DFT results

At the B3LYP-D4/C-PCM with no outer waters level, the aqueous species Fe(H3SiO4)(H2O)5²⁺ (octahedral, sextet, ligand bound by 1 O, protonated at O ×3; ligand, in any protonation state: silicate) shows a Fe–ligand bond length (O donor) of 1.843 Å, a r_min(Fe–O_water) of 2.076 Å and a largest Fe–Ow bond distance of 2.107 Å. At the LAK on r2SCAN geometries level, an O atom (bonded to 1 In and 3 Zn at 1.96 to 2.22 Å) in amorphous In-Zn oxide (In:Zn = 1:5) (defect-free, quenched sample 1) (remark: such values missed their lab check; a learned potential made the glass) shows a NQCC C_Q for ¹⁷O of 1.31 MHz. According to r2SCAN+rVV10, one H2 molecule in a-Si4O5N2 (at the transition state in one cell's bottleneck window, ringed by 7 silicon, 1 nitrogen and 6 oxygen atoms, centered 1.79 Å from the nearest atom of the unperturbed matrix, closest approach 2.20 Å between hydrogen and oxygen) (remark: a learned potential made the glass) has a highest harmonic eigenfrequency of the guest with the glass immobilised of 4490 cm-1, a 2nd highest harmonic vibrational wavenumber of the guest in the rigid glass of 960 cm-1, a 3rd highest harmonic vibrational wavenumber of the guest in the rigid glass of 480 cm-1, a harmonic vibrational frequency of the guest's 4th highest mode with the glass atoms frozen of 320 cm-1 and a harmonic vibrational frequency of the guest's 5th highest mode with the glass atoms frozen of 160 cm-1. At the HSE level, YCuSb2 in P4/nmm (r²SCAN geometry) shows a specific Sharvin conductance, (001) plane of 0.179 ×10¹⁵ S/m², a specific Sharvin conductance, (100) plane of 0.489 ×10¹⁵ S/m², a specific Sharvin conductance, (110) plane of 0.435 ×10¹⁵ S/m², a specific Sharvin conductance, (101) plane of 0.457 ×10¹⁵ S/m² and a specific Sharvin conductance, (111) plane of 0.421 ×10¹⁵ S/m². At the r²SCAN level, an In atom (bonded to 5 O; to 6 O without the defect; 2.22 Å from the defect) at an O vacancy (charge +2; the missing O was bonded to 4 In; nearest metals In at 2.1 Å, In at 2.2 Å, In at 2.4 Å, In at 2.8 Å and In at 3.6 Å) in indium zinc oxide (amorphous, 5 In per 1 Zn) (remark: not checked against measurements; a learned potential made the glass; without the cell's charged background, about 0.2 eV higher per unit of positive charge; with the core hole its sign may differ) shows an initial-state In 1s core-level binding energy shift relative to the In average in the defect-free film of 0.16 eV and an initial-state In 1s core-level binding energy shift relative to the same atom in the defect-free structure of 0.34 eV. According to r²SCAN, an O atom (bonded to 1 In, 1 Ga and 2 Zn; 3.58 Å from the defect) at an O vacancy (charge 0; the missing O was bonded to 3 In and 1 Zn; nearest metals In at 1.9 Å, In at 2.0 Å, In at 2.4 Å, Zn at 2.7 Å and Ga at 3.6 Å) in a-InGaZnO (In:Ga:Zn = 4:1:1) (remark: such values missed their lab check; a learned potential made the glass; it may ionize in a larger cell) has a NQCC C_Q for ¹⁷O of -3.06 MHz and a quadrupole asymmetry parameter η of 0.53. At the DD-PBE0 on HSE06 geometries level, platinum on a lattice site in silicon (charge +1, spin 1/2, about C3v symmetry, nucleus: Si with 4 Si at 2.35 to 2.37 Å, 7.79 Å from the atom with the most spin, mean of 3 alike) (remark: the isotropic part lacks core polarization) shows an A_iso(²⁹Si) of -9.59 MHz and an axial component b of the ²⁹Si hyperfine tensor (A∥ = a + 2b) of -2.04 MHz. According to DFT-LDA, wurtzite-phase Ga0.75Sc0.25N in which 4.17% vacancies on the cation sublattice are compensated by 4.17% vacancies on the nitrogen sublattice (stress-free, one Ga34Sc12N46 SQS, most favourable unconstrained ferroelectric reversal path identified in a cell of 48 f.u.) (remark: not checked against measurements) has a switching barrier Eb of 95.1 meV per formula unit. At the HSE06 on r2SCAN geometries level, an H atom (neighbours Ga at 1.60 Å (which has 3 O), In at 2.21 Å (4 O); nearest O at 2.82 and 2.87 Å) at an O vacancy holding one H (charge +1; as H on metal; the missing O was bonded to 1 In, 1 Ga and 1 Zn; nearest metals Ga at 1.8 Å, In at 2.3 Å, Zn at 2.6 Å, Ga at 3.3 Å and Zn at 3.5 Å) in a-InGaZnO (In:Ga:Zn = 2:1:1) (remark: such values missed their lab check, which had only other elements; a learned potential made the glass) shows a nuclear quadrupole coupling constant C_Q of ²H of 0.069 MHz and a quadrupole asymmetry parameter η of 0.22. According to ωB97X-D3(BJ), vapor-phase SiH2 insertion into a bond of SiH(CH3)3 producing CH3SiH2SiH(CH3)CH3 has an entropy change of the reaction at 298 K and 1 bar of -136.2 J/(mol K) and a ZPE correction to ΔH_rxn of 15.6 kJ/mol. According to a mean-field microkinetic model on RPBE//rev-vdW-DF2 (worse than guessing on published processes), thermal atomic layer deposition of CoSi2 on the silicon-terminated (111) surface of CoSi2 from Co(N,N'-diisopropylacetamidinate)2 followed by SiH2Cl2 (doses: 10 Pa for 2 s then 100 Pa for 10 s, with 5 s purges, iPr-amd: N,N'-diisopropylacetamidinate) (remark: this model missed its lab check; growth from the precursor alone may be false; the precursor already loosens a ligand as it lands; the model has no sink for the precursor's carbon, so any that stays limits growth; some by-products' volatility is assumed; the precursor may be bound too weakly, as this method favours another spin; saturation is unsure, as dense layers rebuild the surface; no growth of CoSi2; that may be false, as this functional puts deposition too far uphill) has a net growth per cycle of cobalt at a deposition temperature of 400 °C of 0.00 atoms/nm² and a net growth per cycle of silicon at a deposition temperature of 400 °C of 0.00 atoms/nm². At the r2SCAN-D4//ωB97X-D3(BJ) level, the gas-phase dissociative ionization e⁻ + CrMe2 → CrMe⁺ + CH3 + 2 e⁻ (remark: not checked against measurements) shows a minimum energy thermochemically required for the reaction at 0 K of 9.46 eV. At the r2SCAN with semicore states level, an O atom (bonded to 1 In and 2 Zn at 1.95 to 2.05 Å) in amorphous In-Ga-Zn oxide (In:Ga:Zn = 1:1:2) (defect-free, quenched sample 6) (remark: such values missed their lab check; a learned potential made the glass) shows a NQCC C_Q for ¹⁷O of 5.52 MHz. According to scalar-relativistic r2SCAN, the Al–Cs pair (neutral atoms, isolated) (lowest-energy spin-unrestricted solution found) has a N↑ − N↓ at 0.6 Å separation of 2, a N↑ − N↓ at 0.7 Å separation of 2, a N↑ − N↓ at 0.8 Å separation of 4, a N↑ − N↓ at 0.9 Å separation of 4, a N↑ − N↓ at 1 Å separation of 4 and a N↑ − N↓ at 1.1 Å separation of 2. At the rev-vdW-DF2 on r2SCAN+rVV10 geometries level, one Zn atom on free-standing monolayer 1T-ZrS2 with one S vacancy in the upper face (remark: not checked against measurements; assumes that the spin changes freely) shows an energy barrier for penetration through the sheet from above, measured from the landing site of 1.85 eV and a ΔE‡ for upward passage through the sheet, relative to the landing site on the lower face of 0.58 eV. At the one-shot HSE06 on r2SCAN+rVV10 orbitals and geometries level, a free-standing (111) slab of cubic (Fm-3m) ZrO2 with 3 cation layers (clean surface, symmetry-constrained) (remark: not checked against measurements; keeps its phase only while its symmetry is held) shows a surface formation energy (mean of both faces) of 0.98 J/m² and an E_rel (reference: bulk monoclinic P21/c) of 628.0 meV per cation.